Calculated properties

SiH2(NHtBu)2 adsorbed on Si(111), with one H on each top Si atom, molecular adsorption, coverage 0.65 nm⁻² by r2SCAN+rVV10 => net Bader charge on the adsorbate 0.00 e, vacuum level shift on adsorption -0.26 eV
CH3N(CH)CCH adsorbate on the Al/Co-terminated CoAl(110) facet by rev-vdW-DF2 => net Bader charge on the adsorbate -1.46 e, work function change on adsorption (one adsorbate per 0.91 nm²) -1.26 eV, highest harmonic wavenumber of the adsorbate 3053 cm-1
adsorbed CH3CNHCH2 on the Ni-terminated (100) surface of δ-Ni2Si (axis convention b < a < c) by rev-vdW-DF2 => net Bader charge on the adsorbate -0.14 e, work function change on adsorption (one adsorbate per 1.05 nm²) -0.93 eV, highest harmonic wavenumber of the adsorbate 3324 cm-1
CH2CNCH2 adsorbed on Si-terminated IrSi(011) (axes b < a < c) by rev-vdW-DF2 => net Bader charge on the adsorbate -1.12 e, work function change on adsorption (one adsorbate per 1.57 nm²) -0.20 eV, highest harmonic wavenumber of the adsorbate 2993 cm-1
NH3 on the clean diamond(100)-(2×1) surface with symmetric dimers, molecular adsorption, coverage 0.99 nm⁻² by r2SCAN+rVV10 => net Bader charge on the adsorbate 0.30 e, vacuum level shift on adsorption -0.96 eV
SiN* on Si-terminated Mo3Si(110) by rev-vdW-DF2 => net Bader charge on the adsorbate -1.26 e, work function change on adsorption (one adsorbate per 1.35 nm²) 0.03 eV, highest harmonic wavenumber of the adsorbate 850 cm-1
SiH2(NEt2)2 adsorbed on hydroxylated hexagonal La2O3(0001), with 10.0 OH per nm², molecular adsorption, coverage 0.83 nm⁻² by r2SCAN+rVV10 (remark: one of several forms of this termination; the surface is metastable, as it has a lower form; a bond of the surface opens) => net Bader charge on the adsorbate 0.07 e, vacuum level shift on adsorption 0.72 eV
adsorbed CH2CH(CH)O on Ir(111) by rev-vdW-DF2 => net Bader charge on the adsorbate -0.50 e, work function change on adsorption (one adsorbate per 1.03 nm²) -0.62 eV, highest harmonic wavenumber of the adsorbate 2989 cm-1
SiH3SiHSiH3* on mixed Ru/Si-terminated RuSi(110) (CsCl structure) by rev-vdW-DF2 (remark: a bond is so stretched that an adsorbate may be little more than its pieces; some starts fell apart, so it may be short-lived) => net Bader charge on the adsorbate 0.37 e, work function change on adsorption (one adsorbate per 0.97 nm²) -0.40 eV, highest harmonic wavenumber of the adsorbate 2111 cm-1
O3/Si0.5Ge0.5(100)-p(2×2), bare surface, buckled dimers, molecular adsorption, coverage 0.82 nm⁻² by r2SCAN+rVV10 (remark: one random arrangement of the alloy; at best metastable, as a reacted form is lower in r2SCAN+rVV10) => net Bader charge on the adsorbate -1.48 e, vacuum level shift on adsorption 0.50 eV
adsorbed CH3CH(C)NCHCNC(CH)CH2 on Ni(111) by rev-vdW-DF2 => net Bader charge on the adsorbate -1.27 e, work function change on adsorption (one adsorbate per 1.32 nm²) -0.81 eV, highest harmonic wavenumber of the adsorbate 3024 cm-1
c-C(CH2CH3)(O)CCCHCH/Rh(211) by rev-vdW-DF2 => net Bader charge on the adsorbate -0.82 e, work function change on adsorption (one adsorbate per 1.07 nm²) -0.51 eV, highest harmonic wavenumber of the adsorbate 3055 cm-1
hexamethyldisiloxane adsorbed on hydroxylated α-Al2O3(0001), with 15.3 bridging OH per nm², coverage 0.73 per nm², intact by r2SCAN+rVV10 => net Bader charge on the adsorbate -0.01 e, vacuum level shift on adsorption 0.01 eV
SiMe3(NEt2) adsorbed on hydroxylated monoclinic ZrO2(-111), with 4.5 bridging OH per nm², molecular adsorption, coverage 0.75 nm⁻² by r2SCAN+rVV10 => net Bader charge on the adsorbate 0.05 e, vacuum level shift on adsorption -0.54 eV
Co(CO)3 adsorbed on Si-terminated CoSi2(111) precovered with 16.1 Si per nm², 1.12 nm² cell by rev-vdW-DF2 => net Bader charge on the adsorbate -0.97 e, work function change on adsorption 0.23 eV, highest harmonic wavenumber of the adsorbate 2012 cm-1
GaMe3 adsorbed on TiN(111), with a full layer of O in the places of the next N, and H on one O in three, coverage 1.08 per nm², intact by r2SCAN+rVV10 (remark: an idealized termination) => net Bader charge on the adsorbate 0.01 e, work function change on adsorption 0.65 eV
adsorbed Ru(cyclo-C(CH2CH2)CHCHCHCH) on the (10-11) facet of ruthenium by rev-vdW-DF2 => net Bader charge on the adsorbate -0.18 e, work function change on adsorption (one adsorbate per 0.93 nm²) -1.01 eV, highest harmonic wavenumber of the adsorbate 3158 cm-1
TiF4 on fluorinated monoclinic HfO2(-111) with 18.3 F/nm², molecular adsorption, coverage 0.76 nm⁻² by r2SCAN+rVV10 (remark: the surface is metastable, as it has a lower form; a bond of the surface opens) => net Bader charge on the adsorbate 0.02 e, vacuum level shift on adsorption 0.19 eV
CHNH2 adsorbed on N-terminated ε-TaN(10-11) by rev-vdW-DF2 => net Bader charge on the adsorbate -0.75 e, work function change on adsorption (one adsorbate per 1.12 nm²) -0.56 eV, highest harmonic wavenumber of the adsorbate 3412 cm-1
Rh(Me-amd)(CO) adsorbed on Al/Rh-terminated RhAl(110), Me-amd: N,N'-dimethylacetamidinate by rev-vdW-DF2 => net Bader charge on the adsorbate -1.29 e, work function change on adsorption (one adsorbate per 1.01 nm²) -0.97 eV, highest harmonic wavenumber of the adsorbate 3098 cm-1
Pt(CH3)2 adsorbed on Pt(111) by rev-vdW-DF2 => net Bader charge on the adsorbate 0.17 e, work function change on adsorption (one adsorbate per 1.29 nm²) -0.57 eV, highest harmonic wavenumber of the adsorbate 3036 cm-1
BCl3/α-quartz SiO2(0001) (bare, Si–O–Si-terminated), molecular adsorption, coverage 0.70 nm⁻² by r2SCAN+rVV10 => net Bader charge on the adsorbate 0.01 e, vacuum level shift on adsorption 0.02 eV
atomic H adsorbed on Ge(100)-(2×1), with one Cl on each dimer atom, adsorbate surface density 0.78 × 10¹⁸ m⁻² by r2SCAN+rVV10 (remark: distant slab atoms move, so it may depend on the cell's size; a bond of the surface opens) => net Bader charge on the adsorbate -0.27 e, vacuum level shift on adsorption -0.08 eV, magnitude of the adsorbate's Hirshfeld spin moment 0.00 μB
Co(CH3C(O)CHC(CH2)O)(acac) adsorbed on Co(0001), acac: acetylacetonate by rev-vdW-DF2 => net Bader charge on the adsorbate -1.23 e, work function change on adsorption (one adsorbate per 1.33 nm²) -1.13 eV, highest harmonic wavenumber of the adsorbate 3077 cm-1
SiBrI adsorbed on Si-terminated TaSi2(10-12) by rev-vdW-DF2 (remark: some starts fell apart, so it may be short-lived) => net Bader charge on the adsorbate -0.33 e, work function change on adsorption (one adsorbate per 1.53 nm²) -0.09 eV, highest harmonic wavenumber of the adsorbate 447 cm-1
MoF6 on p(2×1)-O/W(110), 0.5 ML O in threefold hollows, molecular adsorption, coverage 0.88 nm⁻² by r2SCAN+rVV10 (remark: at best metastable, as a reacted form is lower in r2SCAN+rVV10) => net Bader charge on the adsorbate -0.93 e, work function change on adsorption 0.82 eV, magnitude of the adsorbate's Hirshfeld spin moment 1.16 μB
atomic Cl adsorbed on fluorinated bixbyite In2O3(111), with 10.1 F per nm², coverage 0.56 per nm² by r2SCAN+rVV10 (remark: distant slab atoms move, so it may depend on the cell's size; one of several forms of this termination) => net Bader charge on the adsorbate -0.32 e, vacuum level shift on adsorption -0.15 eV, magnitude of the adsorbate's Hirshfeld spin moment 0.42 μB
Mo(NH2)(HF)F5 adsorbed on Mo/N-terminated β-Mo2N(001) by rev-vdW-DF2 (remark: some starts fell apart, so it may be short-lived) => net Bader charge on the adsorbate -1.40 e, work function change on adsorption (one adsorbate per 1.08 nm²) 0.79 eV, highest harmonic wavenumber of the adsorbate 3410 cm-1
ZrCl4 adsorbed on bare Cu(111), coverage 1.14 per nm², intact by r2SCAN+rVV10 => net Bader charge on the adsorbate -0.43 e, work function change on adsorption 0.06 eV
MoCl2 adsorbed on Mo(321) by rev-vdW-DF2 (remark: some starts fell apart, so it may be short-lived) => net Bader charge on the adsorbate -0.86 e, work function change on adsorption (one adsorbate per 1.11 nm²) 0.15 eV, highest harmonic wavenumber of the adsorbate 270 cm-1
adsorbed HfCl4 on fluorinated bixbyite-phase Y2O3(111) with an F density of 9.3 nm⁻², molecular adsorption, coverage 0.52 nm⁻² by r2SCAN+rVV10 (remark: one of several forms of this termination) => net Bader charge on the adsorbate -0.25 e, vacuum level shift on adsorption 0.79 eV
Ti(CH3NCH2)(N(CH3)2)3 adsorbed on Al-terminated Al3Ti(110) by rev-vdW-DF2 => net Bader charge on the adsorbate -1.29 e, work function change on adsorption (one adsorbate per 1.87 nm²) -0.77 eV, highest harmonic wavenumber of the adsorbate 3047 cm-1